{"compound": "CdYLa₆", "space_group": "Fm-3m", "method": "r²SCAN", "magnetic moment per atom [μ_B/atom]": 0.07}
{"compound": "Al₆Zr₇C₁₁", "space_group": "R-3m", "method": "r²SCAN", "magnetic moment per atom [μ_B/atom]": 0.00}
{"compound": "Rh₃Ca₂Ba₅", "space_group": "Cmc2₁", "method": "r²SCAN", "magnetic moment per atom [μ_B/atom]": 0.00}
{"compound": "KAsTeS", "space_group": "Cc", "method": "r²SCAN+rVV10", "magnetic moment per atom [μ_B/atom]": 0.00}
{"compound": "NbTiTe₄", "space_group": "P2/c", "method": "r²SCAN+rVV10", "remark": "the magnetic order is undecided", "magnetic moment per atom [μ_B/atom]": 0.13}
{"compound": "Cu2NiGeO4", "space_group": "P2/m", "method": "r²SCAN+U", "magnetic moment per atom [μ_B/atom]": 0.00}
{"compound": "wolframite-type MgWO4", "space_group": "P2/c", "method": "r²SCAN+U", "magnetic moment per atom [μ_B/atom]": 0.00}
{"compound": "ScNaS₂", "space_group": "R-3m", "method": "r²SCAN+rVV10", "magnetic moment per atom [μ_B/atom]": 0.00}
{"compound": "Fe3Rh3Pt2", "space_group": "P4/mmm", "method": "r²SCAN", "remark": "the magnetic order is undecided", "magnetic moment per atom [μ_B/atom]": 0.00}
{"compound": "SrRbCs₂SiS₄Br", "space_group": "P2₁/c", "method": "r²SCAN", "magnetic moment per atom [μ_B/atom]": 0.00}
{"compound": "SnCo₈", "space_group": "I4/mmm", "method": "r²SCAN", "magnetic moment per atom [μ_B/atom]": 1.58}
{"compound": "Rh₂SrSi₂", "space_group": "I4/mmm", "method": "r²SCAN", "magnetic moment per atom [μ_B/atom]": 0.00}
{"compound": "TaLu₂Ca₂N₅", "space_group": "C2", "method": "r²SCAN", "magnetic moment per atom [μ_B/atom]": 0.00}
{"compound": "RuTiGe", "space_group": "P-62m", "method": "r²SCAN", "magnetic moment per atom [μ_B/atom]": 0.00}
{"compound": "In₄LiSe₅", "space_group": "I4/m", "method": "r²SCAN", "magnetic moment per atom [μ_B/atom]": 0.00}
{"compound": "alpha-quartz silicon dioxide", "method": "r²SCAN", "magnetic moment per atom [μ_B/atom]": 0.00}